At the HSE06 on r2SCAN geometries level, a Ga atom (bonded to 4 O; 2.42 Å from the defect) at an O vacancy holding two H (charge +2; as one H on metal and a hydroxyl; the missing O was bonded to 2 In and 1 Zn; nearest metals In at 2.1 Å, In at 2.1 Å, Zn at 2.6 Å, Zn at 3.6 Å and Zn at 3.6 Å) in amorphous InGaZnO4 of low density (5.53 g/cm³) (remark: such values missed their lab check; a learned potential made the glass) shows a ⁷¹Ga quadrupole coupling C_Q (eQV_zz/h) of -23.8 MHz.